formula & case & theory & remark & isotropic hyperfine parameter a for ²⁷Al [MHz] & ²⁷Al anisotropic hyperfine constant b (A∥ = a + 2b) [MHz] \\
\hline
α-Al$_2$O$_3$ & Zn–Cl complex (Zn$_{Al}$–Cl$_{O}$), charge +1, spin 1/2, about C1 symmetry, nucleus: Al with 5 O at 1.78 to 2.03 Å and 1 Cl at 2.25 Å, 2.03 Å from the atom with the most spin & PBEsol on HSE06 geometries & the isotropic part lacks core polarization & -9.29 & 0.55 \\
wurtzite AlN & Pd at the Al position (Pd$_{Al}$), charge -2, spin 1/2, about Cs symmetry, nucleus: Al with 4 N at 1.82 to 1.92 Å, 3.09 Å from the atom with the most spin & DD-PBE0 on HSE06 geometries & the isotropic part lacks core polarization & -5.17 & 0.52 \\